FePt2Ni (space group P4/mmm)
functional: EAM (force field)
volume: 12.7 Å³ per atom

zinc-blende indium phosphide (space group F4̄3m, No. 216), selenium on the phosphorus site (Se(P)), 1 in 16
functional: DFT (PBE)
theoretical widest gap in the density of states around EF: 0.314 eV
theoretical energy gap between occupied and unoccupied states: 0.000 eV
measured: undoped InP (zincblende, F-43m): band gap 1.34 eV (300 K)

MoRh (space group R-3m), neutral Rh-on-Mo antisite, under -1% of biaxial strain in the (0001) plane ({111} on the underlying cubic axes), 32-atom cell
functional: DFT (PBEsol)
mean outward displacement of first-shell atoms from the defect site: -0.010 angstrom
displacement d_max of the most displaced host atom: 0.026 angstrom

(1 0 0) Sc₃RuC₄ surface (space group Immm, No. 71), 4.9 Å film
functional: r2SCAN+D3(BJ)-ATM
workfunction: 3.65 eV

(101̄0) hexagonal close-packed ruthenium surface, 11.6 Å film
functional: DFT-LDA
average DOS within approximately ±0.2 eV of the Fermi level: 1.111 states/eV per atom

GeO₂ (germanium dioxide), slab cut parallel to the (001) plane, about 7 Å thick, with Hf for the outermost Ge
functional: DFT (PBE)
E_vac − E_VBM: 3.83 eV

(1 1 0) Na₃Li₃Cl₄I₂ surface (space group P2/m, No. 10), 3.5 Å film
functional: DFT (PBE)
E_vac − E_VBM: 6.12 eV

Ru₂GeSi (space group P2₁, No. 4)
functional: PET-MAD-S 1.6 (machine-learned potential)
formation enthalpy: -0.45 eV/atom